First-principles data

crystal	space group	theory	result
K4ZnAsP	R3m, rhombohedral	PET-OMat-S (machine-learned potential)	bulk elastic modulus 16 GPa
ZrSnS2Se2	Cm, monoclinic	LDA	near-Fermi-level density of states (DOS, window half-width ≈ 0.2 eV) 0.216 states/eV per atom